BaP2O4H4 (space group Ccce), +1% uniaxial strain along [001] by HSE06+D3(BJ) => theoretical band gap 6.5 eV
AlAu6Zr (space group P4/mmm) by HSE06 => theoretical band gap 0.0 eV
C3Si (space group Pmma), +4.5% biaxial strain in the (001) plane, other dimensions held by WC => theoretical band gap 0.6 eV
PbPt5P (space group P4/mmm), -2.4% biaxial strain in the (110) plane by HSEsol+SOC => theoretical band gap 0.0 eV
TaRuFeAl (space group F-43m) by N12 => theoretical band gap 0.1 eV
SnGe3O4 (space group R-3m) by HSE06 => theoretical band gap 0.0 eV
L21 SnCuNi2 by optB88-vdW => theoretical band gap 0.0 eV
BaS6 (space group C2/c) by SOGGA => theoretical band gap 0.9 eV